Calculated properties

Crystal, System, Method, Remark, Solution energy with respect to elemental bulk Be [eV]
single interstitial Be atom in a-W4N, "relaxed from the largest voids, mean over sites", DFT-r2SCAN, not checked against measurements; a learned potential made the glass; the glass settled further at some sites, -0.37